Relaxed structures from a DFT study of Er on Al's site in Al7BN8 (Cm)

They can include metastable forms and reference structures, such as a clean host or a free molecule. Learned potentials proposed many of the starting structures, and made any amorphous part.

A periodic cell (Al41B6ErN48), relaxed in r2SCAN with forces of up to 0.23 eV/Å left:
96
Lattice="9.7657 0 0.0055 4.8829 -9.1373 0.0027 -0.0177 0 -10.5579" pbc="T T T"
Al 9.893 -9.129 -10.544
N 12.895 -6.08 -10.543
Al 4.865 -3.032 -10.541
N 8.013 -3.017 -10.534
Al 9.886 -3.04 -10.517
N 3.141 -0.001 -10.542
N 5.565 -7.627 -9.895
Al 7.423 -7.552 -9.783
N 10.372 -7.576 -9.677
Al 12.237 -7.569 -9.657
Al 7.38 -4.521 -9.655
Al 2.484 -4.605 -9.646
N 10.366 -4.595 -9.635
N 5.494 -4.539 -9.639
Al 2.483 -1.468 -9.62
N 5.476 -1.532 -9.624
Al 7.36 -1.533 -9.647
N 10.363 -1.475 -9.603
N 7.923 -7.336 -8.034
Al 9.766 -7.556 -7.906
Al 9.816 -4.587 -7.865
Al 4.955 -4.512 -7.856
Er 5.16 -7.682 -7.816
N 12.684 -7.469 -7.802
N 3.04 -4.722 -7.813
N 7.918 -4.308 -7.809
Al 9.791 -1.652 -7.838
N 7.898 -1.593 -7.8
Al 4.952 -1.486 -7.846
N 3.039 -1.48 -7.733
N 10.35 -9.084 -7.007
Al 12.197 -9.101 -6.981
N 10.576 -6.081 -7.008
B 12.19 -6.113 -7.024
Al 7.425 -5.929 -6.99
Al 2.485 -3.153 -6.956
N 10.42 -3.126 -6.975
N 5.702 -2.981 -7.01
B 7.331 -3.009 -7.009
N 5.607 -5.862 -6.866
N 0.92 -0.362 -6.806
B 2.363 -0.52 -6.708
N 12.747 -6.106 -5.373
N 7.861 -3.042 -5.4
N 2.991 -0.109 -5.351
N 8.035 -6.094 -5.254
Al 9.905 -6.105 -5.256
Al 9.756 -3.086 -5.262
Al 5.014 -3.043 -5.255
Al 4.885 -0.015 -5.274
N 8 -0.01 -5.26
Al 4.874 -6.045 -5.227
N 3.132 -3.081 -5.237
Al 0.093 -0.084 -5.153
N 10.377 -7.657 -4.36
Al 12.258 -7.652 -4.358
N 5.497 -7.609 -4.394
Al 7.381 -7.6 -4.398
Al 7.376 -4.6 -4.369
Al 7.369 -1.506 -4.362
Al 2.493 -4.566 -4.345
N 5.501 -4.559 -4.321
N 10.388 -4.566 -4.342
Al 2.486 -1.637 -4.284
N 10.373 -1.623 -4.29
N 5.497 -1.502 -4.348
Al 4.979 -7.621 -2.592
Al 9.835 -7.607 -2.588
N 7.925 -7.51 -2.556
Al 9.844 -4.582 -2.575
Al 4.95 -4.525 -2.571
Al 4.969 -1.532 -2.567
N 12.821 -7.744 -2.524
N 7.931 -4.668 -2.545
N 3.04 -4.438 -2.502
N 3.053 -1.677 -2.485
Al 9.824 -1.55 -2.546
N 7.917 -1.397 -2.52
N 5.715 -6.058 -1.796
B 7.351 -6.031 -1.754
N 0.671 -0.025 -1.77
N 10.599 -9.132 -1.742
B 12.226 -9.134 -1.722
N 10.44 -6.097 -1.737
Al 12.275 -6.098 -1.706
B 2.462 -3.052 -1.693
N 10.597 -3.059 -1.704
N 5.548 -3.033 -1.691
Al 7.386 -3.04 -1.698
Al 2.509 -0.008 -1.712
N 7.891 -6.018 -0.234
N 12.754 -9.133 -0.128
N 2.983 -3.037 -0.086
Al 0.004 -0.008 -0.065
Al 5.022 -6.056 -0.045
Al 9.778 -6.077 -0.027

A periodic cell (Al41B6ErN48, charge +2), relaxed in r2SCAN with forces of up to 0.25 eV/Å left:
96
Lattice="9.7657 0 0.0055 4.8829 -9.1373 0.0027 -0.0177 0 -10.5579" pbc="T T T"
Al 4.788 -6.081 -10.524
Al 4.831 -3.076 -10.527
N 7.986 -3.065 -10.543
Al 9.856 -3.025 -10.507
N 3.143 -0.014 -10.505
Al 12.206 -7.644 -9.892
N 10.249 -7.571 -9.706
Al 8.147 -7.536 -9.743
Al 7.343 -4.562 -9.654
N 4.597 -7.732 -9.6
Al 2.437 -4.57 -9.613
N 5.439 -4.606 -9.605
N 10.348 -4.553 -9.601
N 5.449 -1.589 -9.607
Al 7.312 -1.616 -9.649
Al 2.472 -1.472 -9.595
N 10.346 -1.463 -9.581
N 13.26 -7.897 -8.399
N 8.031 -7.281 -7.958
Er 5.778 -7.759 -7.87
Al 9.793 -4.533 -7.858
Al 9.906 -7.504 -7.826
Al 4.964 -4.549 -7.806
N 7.917 -4.313 -7.813
N 7.898 -1.708 -7.811
Al 9.783 -1.65 -7.822
Al 5.003 -1.477 -7.825
N 3.026 -4.688 -7.733
N 3.081 -1.438 -7.702
N 10.518 -9.039 -7.054
Al 7.524 -0.015 -7.139
N 10.664 -6.005 -6.967
N 10.432 -3.11 -6.954
N 5.696 -3.001 -6.995
B 7.336 -3.013 -7.016
N 5.64 -5.921 -6.86
Al 7.472 -5.839 -6.909
Al 2.492 -3.064 -6.92
B 12.123 -5.665 -6.759
N 0.962 -0.419 -6.743
B 2.405 -0.565 -6.632
N 12.739 -6.015 -5.407
N 7.862 -3.041 -5.4
N 12.907 -9.1 -5.343
N 3.042 -0.087 -5.341
Al 4.952 -0.001 -5.306
Al 4.896 -6.053 -5.232
N 8.052 -6.073 -5.204
Al 9.901 -6.069 -5.198
N 3.132 -3.034 -5.21
Al 5.018 -3.046 -5.237
Al 9.754 -3.049 -5.241
Al 0.098 -0.05 -5.139
N 5.502 -7.594 -4.361
Al 7.386 -7.59 -4.363
N 10.383 -7.638 -4.383
Al 12.254 -7.631 -4.401
N 5.504 -1.494 -4.37
Al 7.372 -1.482 -4.418
N 5.484 -4.575 -4.29
Al 7.359 -4.579 -4.335
Al 2.494 -4.485 -4.289
N 10.393 -4.526 -4.329
N 10.369 -1.583 -4.26
Al 2.482 -1.597 -4.248
N 12.803 -7.698 -2.584
Al 4.94 -7.619 -2.565
Al 9.811 -7.615 -2.613
Al 9.801 -4.55 -2.583
Al 4.926 -1.563 -2.599
N 7.886 -1.412 -2.572
N 7.898 -7.505 -2.517
N 7.892 -4.687 -2.52
Al 4.952 -4.556 -2.525
N 3.038 -4.396 -2.487
Al 9.805 -1.526 -2.526
N 3.017 -1.653 -2.447
N 10.409 -6.084 -1.806
Al 12.234 -6.062 -1.795
B 7.257 -0.126 -1.782
N 5.654 -0.021 -1.813
N 5.501 -9.133 -1.664
Al 7.348 -9.127 -1.659
N 5.675 -6.113 -1.659
B 7.34 -6.078 -1.71
B 2.437 -3.035 -1.675
N 5.522 -3.038 -1.675
Al 7.357 -3.05 -1.709
N 10.567 -3.047 -1.685
N 7.677 -0.133 -0.271
N 7.924 -6.037 -0.205
Al 9.876 -5.957 -0.097
N 2.958 -3.026 -0.055
N 12.71 -6.013 -0.041
Al 5.083 -0.098 -0.043
Al 9.562 -0.118 -0.041

A periodic cell (Al41B6ErN48, charge -2), relaxed in r2SCAN with forces of up to 0.23 eV/Å left:
96
Lattice="9.7657 0 0.0055 4.8829 -9.1373 0.0027 -0.0177 0 -10.5579" pbc="T T T"
N 7.991 -9.126 -10.509
Al 4.851 -3.038 -10.536
N 7.987 -3.027 -10.512
Al 9.86 -3.025 -10.505
Al 4.978 -0.006 -10.539
N 5.547 -7.619 -9.854
Al 7.405 -7.538 -9.758
N 10.353 -7.584 -9.692
Al 12.226 -7.577 -9.721
Al 2.482 -4.6 -9.701
N 10.359 -4.588 -9.647
N 5.492 -4.546 -9.626
Al 7.374 -4.534 -9.642
Al 2.466 -1.459 -9.581
N 5.459 -1.539 -9.602
Al 7.344 -1.545 -9.614
N 10.346 -1.466 -9.579
N 7.913 -7.331 -8.016
Al 9.759 -7.556 -7.914
N 12.66 -7.497 -7.885
N 3.036 -4.705 -7.882
Al 9.812 -4.586 -7.873
Er 5.12 -7.657 -7.771
Al 4.945 -4.519 -7.842
N 7.914 -4.311 -7.796
N 7.892 -1.601 -7.767
Al 9.787 -1.647 -7.813
Al 4.943 -1.489 -7.824
N 3.031 -1.483 -7.699
B 12.189 -6.124 -7.086
N 10.345 -9.081 -7
Al 12.195 -9.078 -6.965
N 10.547 -6.082 -7.046
Al 7.412 -5.929 -6.959
N 10.422 -3.131 -6.969
N 5.697 -2.981 -6.996
B 7.339 -3.002 -6.984
Al 2.491 -3.189 -6.932
N 5.596 -5.85 -6.817
N 0.918 -0.355 -6.794
B 2.363 -0.526 -6.678
N 12.706 -6.119 -5.617
N 7.88 -3.033 -5.392
Al 9.94 -6.105 -5.259
N 3.002 -0.124 -5.334
Al 4.903 -0.003 -5.253
N 12.883 -9.105 -5.235
N 8.055 -6.094 -5.239
N 3.132 -3.133 -5.205
Al 9.781 -3.1 -5.242
Al 5.012 -3.046 -5.237
Al 4.8 -6.039 -5.144
Al 0.092 -0.082 -5.136
N 10.4 -7.65 -4.353
N 5.519 -7.628 -4.394
Al 7.389 -7.6 -4.375
Al 12.327 -7.512 -4.282
Al 2.571 -4.718 -4.256
Al 7.391 -4.598 -4.349
N 10.419 -4.575 -4.335
N 5.535 -4.532 -4.314
Al 2.488 -1.671 -4.259
N 10.371 -1.626 -4.275
N 5.496 -1.501 -4.336
Al 7.372 -1.484 -4.347
Al 4.875 -7.557 -2.616
Al 9.872 -7.616 -2.578
Al 4.859 -4.59 -2.591
Al 9.886 -4.569 -2.565
Al 4.948 -1.555 -2.551
N 7.947 -7.492 -2.535
N 7.959 -4.68 -2.528
N 3.039 -1.6 -2.466
N 7.902 -1.466 -2.508
Al 9.803 -1.524 -2.528
N 12.756 -7.952 -2.421
N 2.982 -4.225 -2.386
Al 12.352 -6.092 -1.896
N 5.527 -9.116 -1.762
N 5.749 -6.063 -1.767
Al 7.367 -9.1 -1.697
N 10.474 -6.096 -1.747
B 7.367 -6.04 -1.748
N 5.525 -3.073 -1.69
Al 7.365 -3.083 -1.692
B 2.451 -2.978 -1.653
N 10.561 -3.009 -1.674
B 7.329 -0.068 -1.696
N 5.682 -0.04 -1.717
N 7.906 -6.02 -0.214
Al 9.798 -6.076 -0.05
N 12.902 -6.081 -0.06
N 7.859 -0.044 -0.09
Al 14.636 -9.133 -0.045
Al 5.007 -6.059 -0.047
N 2.972 -2.986 -0.041

A periodic cell (Al41B6ErN48, charge -4), relaxed in r2SCAN with forces of up to 0.27 eV/Å left:
96
Lattice="9.7657 0 0.0055 4.8829 -9.1373 0.0027 -0.0177 0 -10.5579" pbc="T T T"
N 7.997 -9.092 -10.505
N 7.996 -3.092 -10.491
Al 4.888 -3.049 -10.537
Al 9.867 -3.038 -10.508
Al 4.976 -0.014 -10.538
N 5.584 -7.617 -9.857
N 10.34 -7.606 -9.673
Al 12.217 -7.578 -9.72
Al 2.507 -4.596 -9.703
N 10.395 -4.58 -9.657
Al 7.468 -7.472 -9.608
Al 7.441 -4.687 -9.557
N 5.515 -4.554 -9.636
Al 7.374 -1.578 -9.609
Al 2.489 -1.451 -9.598
N 5.492 -1.544 -9.616
N 10.359 -1.476 -9.6
Al 9.691 -7.561 -7.894
N 12.644 -7.483 -7.891
N 3.061 -4.694 -7.885
Al 9.745 -4.634 -7.897
Er 5.083 -7.656 -7.794
Al 4.988 -4.506 -7.848
N 7.913 -1.553 -7.769
Al 9.818 -1.636 -7.808
N 3.053 -1.504 -7.769
Al 4.937 -1.48 -7.84
N 7.756 -7.986 -7.671
N 7.887 -4.189 -7.71
B 12.204 -6.119 -7.096
Al 7.483 -6.026 -7.146
N 10.363 -9.083 -6.993
Al 12.201 -9.062 -6.962
N 10.558 -6.095 -7.034
N 10.423 -3.157 -6.992
Al 2.499 -3.141 -6.966
N 5.695 -2.95 -6.986
B 7.349 -2.951 -6.957
N 5.647 -5.862 -6.856
B 2.458 -0.174 -6.902
N 0.891 -0.323 -6.829
N 12.74 -6.107 -5.634
N 7.894 -2.983 -5.361
N 8.062 -6.087 -5.317
Al 9.937 -6.096 -5.267
Al 9.798 -3.088 -5.261
N 3.024 -0.082 -5.317
Al 9.788 -9.122 -5.246
N 12.894 -9.086 -5.226
Al 4.841 -6.035 -5.195
N 3.132 -3.112 -5.218
Al 5.007 -3.021 -5.245
Al 0.118 -0.08 -5.18
N 5.527 -7.618 -4.412
Al 7.409 -7.592 -4.428
Al 7.402 -4.588 -4.42
N 10.429 -7.629 -4.349
Al 12.349 -7.486 -4.28
Al 2.583 -4.705 -4.277
N 10.431 -4.571 -4.342
N 5.537 -4.525 -4.342
Al 2.505 -1.613 -4.309
N 10.384 -1.614 -4.285
N 5.51 -1.485 -4.328
Al 7.388 -1.461 -4.327
Al 4.886 -7.568 -2.634
Al 9.881 -7.605 -2.58
N 7.954 -7.491 -2.592
N 7.964 -4.673 -2.594
Al 4.875 -4.582 -2.611
Al 9.888 -4.575 -2.572
Al 4.952 -1.549 -2.552
N 3.045 -1.588 -2.477
N 7.919 -1.466 -2.485
Al 9.825 -1.524 -2.538
N 12.771 -7.954 -2.415
N 2.999 -4.224 -2.403
Al 12.354 -6.09 -1.896
N 5.543 -9.115 -1.77
N 5.735 -6.068 -1.812
B 7.379 -6.071 -1.814
Al 7.386 -9.07 -1.694
N 10.474 -6.093 -1.722
N 5.543 -3.073 -1.704
Al 7.386 -3.111 -1.682
B 2.476 -2.972 -1.664
N 10.573 -3.012 -1.683
B 7.352 -0.07 -1.683
N 5.691 -0.036 -1.715
N 7.89 -6.059 -0.352
Al 5.048 -6.065 -0.061
N 12.923 -6.089 -0.063
N 3.002 -2.982 -0.069
N 7.88 -0.05 -0.084
Al 4.903 -9.127 -0.047
Al 9.749 -6.08 -0.005

A periodic cell (Al41B6ErN48, charge -3, atomic moments summing to 0.6 μB), relaxed in r2SCAN with forces of up to 0.28 eV/Å left:
96
Lattice="9.7657 0 0.0055 4.8829 -9.1373 0.0027 -0.0177 0 -10.5579" pbc="T T T"
N 7.999 -9.134 -10.509
Al 4.85 -3.047 -10.535
N 7.986 -3.04 -10.519
Al 9.863 -3.029 -10.5
Al 4.983 -0.009 -10.537
N 5.568 -7.616 -9.862
N 10.358 -7.583 -9.703
Al 12.232 -7.567 -9.711
Al 7.421 -7.546 -9.747
Al 2.481 -4.597 -9.695
N 5.487 -4.551 -9.621
N 10.358 -4.591 -9.645
Al 7.37 -4.543 -9.635
Al 7.344 -1.56 -9.609
Al 2.474 -1.463 -9.569
N 5.458 -1.547 -9.612
N 10.367 -1.488 -9.592
N 7.942 -7.36 -8.01
Al 9.796 -7.548 -7.911
N 12.621 -7.384 -7.879
N 3.019 -4.664 -7.877
Al 9.793 -4.548 -7.868
Er 5.105 -7.717 -7.798
Al 4.925 -4.546 -7.828
N 7.895 -4.354 -7.794
N 7.813 -1.723 -7.759
Al 4.98 -1.492 -7.819
Al 9.716 -1.518 -7.82
N 3.072 -1.467 -7.694
B 12.168 -6.094 -7.085
N 10.404 -9.078 -7.01
Al 12.298 -9.078 -7.044
Al 7.398 -5.967 -6.964
N 10.522 -6.043 -7.036
N 10.392 -3.066 -6.992
N 5.667 -3.013 -6.988
B 7.305 -3.04 -7.005
Al 2.467 -3.146 -6.944
N 5.58 -5.883 -6.815
N 1.001 -0.347 -6.753
B 2.421 -0.513 -6.662
N 12.69 -6.094 -5.602
N 7.869 -3.05 -5.382
N 12.9 -9.108 -5.253
Al 9.927 -6.095 -5.26
Al 9.771 -3.084 -5.259
N 3.052 -0.117 -5.313
Al 4.949 0 -5.266
N 8.043 -6.104 -5.233
Al 4.797 -6.05 -5.153
N 3.118 -3.117 -5.209
Al 4.998 -3.052 -5.238
Al 0.11 -0.076 -5.141
N 5.525 -7.629 -4.373
Al 7.396 -7.609 -4.367
N 10.405 -7.639 -4.353
Al 7.379 -4.603 -4.353
Al 7.383 -1.488 -4.362
Al 12.33 -7.518 -4.297
Al 2.558 -4.7 -4.268
N 10.405 -4.563 -4.339
N 5.521 -4.539 -4.311
Al 2.49 -1.657 -4.258
N 10.372 -1.62 -4.268
N 5.507 -1.506 -4.34
Al 4.87 -7.563 -2.603
Al 9.875 -7.619 -2.578
Al 4.851 -4.599 -2.59
Al 9.88 -4.565 -2.569
Al 4.949 -1.557 -2.557
N 7.95 -7.495 -2.526
N 7.954 -4.688 -2.532
N 3.038 -1.599 -2.463
N 7.899 -1.472 -2.511
Al 9.8 -1.522 -2.524
N 12.748 -7.957 -2.425
N 2.975 -4.224 -2.394
Al 12.353 -6.094 -1.898
N 5.75 -6.062 -1.764
N 10.471 -6.092 -1.75
N 5.517 -9.123 -1.741
Al 7.358 -9.101 -1.686
B 7.366 -6.047 -1.743
N 5.523 -3.076 -1.692
Al 7.363 -3.088 -1.697
B 2.452 -2.982 -1.656
N 10.558 -3.013 -1.673
B 7.327 -0.067 -1.694
N 5.676 -0.044 -1.721
N 7.909 -6.025 -0.212
N 12.908 -6.076 -0.065
N 7.841 -0.05 -0.103
Al 5.013 -6.065 -0.042
Al 9.8 -6.075 -0.047
N 2.975 -2.989 -0.047
Al 9.742 -0.003 -0.007

A periodic cell (Al41B6ErN48, charge -1, atomic moments summing to 0.4 μB), relaxed in r2SCAN with forces of up to 0.25 eV/Å left:
96
Lattice="9.7657 0 0.0055 4.8829 -9.1373 0.0027 -0.0177 0 -10.5579" pbc="T T T"
N 8.003 -9.13 -10.519
Al 4.854 -3.036 -10.536
N 7.996 -3.025 -10.518
Al 9.869 -3.031 -10.507
Al 4.99 0 -10.537
N 5.553 -7.622 -9.869
Al 7.412 -7.543 -9.765
N 10.36 -7.58 -9.68
Al 12.229 -7.572 -9.686
Al 2.48 -4.603 -9.67
N 10.36 -4.59 -9.636
N 5.489 -4.543 -9.627
Al 7.373 -4.53 -9.643
Al 2.469 -1.46 -9.596
N 5.463 -1.537 -9.608
Al 7.347 -1.542 -9.628
N 10.35 -1.47 -9.587
N 7.914 -7.333 -8.018
Al 9.759 -7.556 -7.906
Al 9.812 -4.588 -7.864
Er 5.136 -7.674 -7.786
N 12.669 -7.485 -7.842
N 3.037 -4.709 -7.847
Al 4.949 -4.518 -7.842
N 7.914 -4.308 -7.797
N 7.89 -1.599 -7.78
Al 9.785 -1.65 -7.821
Al 4.944 -1.486 -7.83
N 3.031 -1.483 -7.712
N 10.347 -9.082 -6.999
Al 12.196 -9.091 -6.969
N 10.559 -6.083 -7.023
B 12.187 -6.124 -7.049
Al 7.415 -5.927 -6.969
N 10.419 -3.128 -6.968
N 5.696 -2.98 -6.999
B 7.332 -3.003 -6.995
Al 2.485 -3.172 -6.938
N 5.599 -5.858 -6.831
N 0.917 -0.361 -6.795
B 2.362 -0.525 -6.688
N 12.72 -6.115 -5.514
N 7.87 -3.036 -5.391
Al 9.921 -6.104 -5.253
N 2.994 -0.118 -5.338
Al 4.892 -0.007 -5.259
N 12.878 -9.126 -5.24
N 8.044 -6.093 -5.241
Al 4.835 -6.043 -5.175
N 3.128 -3.11 -5.214
Al 9.768 -3.095 -5.247
Al 5.01 -3.044 -5.242
Al 0.088 -0.084 -5.143
N 10.389 -7.653 -4.351
N 5.507 -7.623 -4.391
Al 7.383 -7.601 -4.384
Al 7.382 -4.597 -4.356
Al 12.292 -7.585 -4.317
Al 2.536 -4.646 -4.294
N 10.407 -4.572 -4.333
N 5.517 -4.542 -4.313
Al 2.484 -1.654 -4.266
N 10.369 -1.625 -4.279
N 5.492 -1.5 -4.338
Al 7.367 -1.496 -4.349
Al 4.921 -7.585 -2.601
Al 9.853 -7.609 -2.577
Al 4.901 -4.561 -2.576
Al 9.864 -4.574 -2.564
Al 4.955 -1.545 -2.554
N 12.781 -7.867 -2.459
N 7.934 -7.496 -2.541
N 7.944 -4.674 -2.534
N 3.043 -1.631 -2.47
Al 9.81 -1.535 -2.533
N 7.906 -1.436 -2.51
N 3.006 -4.309 -2.427
N 5.536 -9.135 -1.763
N 5.733 -6.062 -1.775
Al 12.318 -6.093 -1.801
Al 7.375 -9.119 -1.697
N 10.461 -6.095 -1.738
B 7.363 -6.042 -1.748
N 5.533 -3.057 -1.688
Al 7.372 -3.064 -1.69
B 2.453 -3.009 -1.663
N 10.574 -3.031 -1.683
N 5.693 -0.019 -1.725
B 7.331 -0.035 -1.702
N 7.899 -6.02 -0.218
N 2.973 -3.008 -0.056
N 7.861 -0.022 -0.104
Al 9.758 -0.001 -0.05
Al 5.012 -6.057 -0.043
Al 9.789 -6.077 -0.035
N 12.904 -6.081 -0.023

A periodic cell (Al41B6ErN48, charge +1, atomic moments summing to 0.9 μB), relaxed in r2SCAN with forces of up to 0.35 eV/Å left:
96
Lattice="9.7657 0 0.0055 4.8829 -9.1373 0.0027 -0.0177 0 -10.5579" pbc="T T T"
N 3.128 -0.013 -10.551
N 12.892 -6.089 -10.538
N 8.019 -3.036 -10.533
Al 9.894 -3.048 -10.533
N 5.533 -7.637 -9.804
Al 7.391 -7.638 -9.695
Al 12.166 -7.569 -9.723
Al 2.489 -4.596 -9.655
Al 7.364 -4.526 -9.654
Al 7.372 -1.546 -9.661
N 10.303 -7.583 -9.649
N 10.375 -4.597 -9.635
N 5.482 -4.537 -9.636
Al 2.494 -1.49 -9.649
N 5.498 -1.538 -9.638
N 10.37 -1.484 -9.627
Al 9.784 -7.62 -7.86
Al 9.818 -4.563 -7.873
Al 4.955 -4.523 -7.856
Al 9.831 -1.63 -7.862
Al 4.961 -1.514 -7.87
Er 4.911 -7.71 -7.781
N 7.841 -7.74 -7.797
N 12.496 -7.441 -7.817
N 3.028 -4.702 -7.808
N 7.921 -4.418 -7.811
N 7.924 -1.624 -7.809
N 3.067 -1.429 -7.801
N 10.373 -9.126 -6.989
N 10.534 -6.076 -6.999
Al 7.402 -6.047 -6.959
B 12.153 -6.044 -6.989
Al 2.508 -3.064 -6.975
N 10.433 -3.097 -6.979
N 5.719 -3.007 -7.012
B 7.335 -3.049 -6.988
Al 7.305 -0.048 -6.957
N 5.585 -5.927 -6.903
N 0.955 -0.269 -6.87
B 2.51 -0.111 -6.939
N 12.747 -6.091 -5.404
N 7.875 -3.045 -5.405
N 3.014 -0.022 -5.369
N 12.923 -9.132 -5.274
N 3.151 -3.053 -5.257
Al 9.77 -3.075 -5.265
Al 5.027 -3.031 -5.253
N 8.03 -6.087 -5.237
Al 9.893 -6.093 -5.226
Al 4.885 -6.035 -5.227
Al 0.146 -0.056 -5.169
Al 4.892 0 -5.249
N 5.503 -7.587 -4.383
Al 7.393 -7.583 -4.365
N 10.398 -7.641 -4.352
Al 12.272 -7.64 -4.362
Al 7.384 -4.593 -4.354
Al 2.502 -4.533 -4.359
N 5.52 -1.49 -4.352
Al 7.393 -1.498 -4.362
N 5.509 -4.556 -4.326
N 10.393 -4.553 -4.341
Al 2.514 -1.58 -4.345
N 10.394 -1.6 -4.322
Al 4.973 -7.62 -2.587
Al 9.848 -7.6 -2.575
Al 9.851 -4.579 -2.569
Al 4.963 -4.531 -2.568
Al 4.973 -1.532 -2.575
Al 9.846 -1.536 -2.561
N 12.82 -7.739 -2.527
N 7.93 -7.488 -2.524
N 7.937 -4.686 -2.519
N 3.05 -4.438 -2.518
N 3.058 -1.659 -2.515
N 7.933 -1.394 -2.523
N 5.717 -6.073 -1.774
N 0.673 -0.012 -1.761
N 10.602 -9.131 -1.74
B 12.226 -9.135 -1.732
B 7.347 -6.075 -1.733
N 10.441 -6.092 -1.716
Al 12.279 -6.086 -1.714
N 10.604 -3.052 -1.72
B 2.469 -3.046 -1.715
N 5.558 -3.032 -1.701
Al 7.394 -3.043 -1.7
Al 2.511 -0.006 -1.718
N 12.75 -9.129 -0.125
N 7.871 -6.067 -0.138
N 2.991 -3.044 -0.117
Al 0.006 -0.009 -0.06
Al 5.028 -6.068 -0.026
Al 9.754 -6.071 -0.018
Al 4.888 -3.035 0.003
Al 5.008 -0.01 0.003

A periodic cell (Al41B6ErN48), relaxed in r2SCAN with forces of up to 0.23 eV/Å left:
96
Lattice="9.7657 0 0.0055 4.8829 -9.1373 0.0027 -0.0177 0 -10.5579" pbc="T T T"
Al 5.006 -6.126 -10.534
N 12.902 -6.096 -10.538
Al 9.747 -6.028 -10.539
Al 4.864 -3.114 -10.54
N 8.02 -3.049 -10.542
Al 9.89 -3.016 -10.529
N 3.051 -0.002 -10.53
Al 9.667 -0.003 -10.469
N 7.809 -0.005 -10.241
Al 2.486 -4.595 -9.656
Al 7.368 -4.549 -9.652
Al 7.36 -7.651 -9.633
N 5.484 -7.637 -9.606
N 5.496 -4.604 -9.642
N 10.381 -4.539 -9.641
Al 2.479 -1.491 -9.636
N 10.368 -1.504 -9.602
Al 12.292 -7.502 -9.494
N 10.428 -7.351 -9.497
N 5.548 -1.789 -9.502
Al 7.412 -1.644 -9.496
Al 4.961 -4.593 -7.864
Al 9.845 -4.548 -7.863
N 7.911 -7.742 -7.781
Al 4.963 -7.595 -7.829
Al 9.826 -7.578 -7.804
N 3.044 -4.682 -7.81
N 7.928 -4.463 -7.808
Al 4.946 -1.563 -7.808
Al 9.846 -1.548 -7.826
N 3.032 -1.403 -7.785
N 12.82 -7.427 -7.691
N 7.937 -1.718 -7.692
N 5.547 -6.086 -6.973
Al 7.379 -6.089 -6.978
B 12.233 -6.071 -6.962
N 10.594 -6.045 -6.979
Al 2.497 -3.054 -6.981
N 5.712 -3.095 -6.981
B 7.35 -3.074 -6.965
N 10.431 -3.055 -6.969
N 0.817 -0.002 -7.008
B 2.45 -0.004 -6.997
N 5.544 -0.001 -7.031
Al 7.387 -0.003 -7.009
N 12.758 -6.051 -5.381
N 7.876 -3.093 -5.383
N 2.98 -0.004 -5.407
Al 4.885 -6.09 -5.265
Al 9.871 -6.046 -5.27
Al 4.988 -3.097 -5.272
Al 9.768 -3.052 -5.262
Al 0.114 -0.002 -5.265
Al 4.876 -0.002 -5.317
N 8.003 -0.003 -5.273
N 8.003 -6.089 -5.246
N 3.12 -3.055 -5.248
Al 12.242 -7.613 -4.461
Al 7.359 -1.531 -4.464
N 5.493 -7.6 -4.36
Al 7.366 -7.593 -4.383
N 10.367 -7.606 -4.446
Al 2.483 -1.551 -4.386
N 5.484 -1.536 -4.448
N 10.377 -1.541 -4.358
N 5.49 -4.604 -4.328
Al 7.367 -4.613 -4.345
Al 2.485 -4.532 -4.346
N 10.374 -4.538 -4.326
Al 9.798 -7.556 -2.694
Al 4.915 -1.587 -2.696
N 12.806 -7.758 -2.616
Al 4.965 -7.636 -2.587
Al 4.949 -4.565 -2.561
Al 9.832 -4.577 -2.559
Al 9.849 -1.506 -2.584
N 7.925 -1.388 -2.618
N 7.903 -7.504 -2.534
N 7.914 -4.688 -2.504
N 3.032 -4.458 -2.506
N 3.019 -1.643 -2.536
B 7.259 -0.005 -2.303
N 5.799 -0.002 -2.17
N 5.701 -6.099 -1.736
B 7.333 -6.082 -1.704
N 10.416 -6.122 -1.717
Al 12.261 -6.126 -1.695
B 2.45 -3.059 -1.707
N 5.533 -3.02 -1.718
Al 7.376 -3.02 -1.698
N 10.583 -3.041 -1.732
N 0.595 -0.002 -1.672
Al 2.453 -0.004 -1.685
N 7.87 -6.094 -0.132
N 2.988 -3.048 -0.135
Er 5.296 0 -0.055
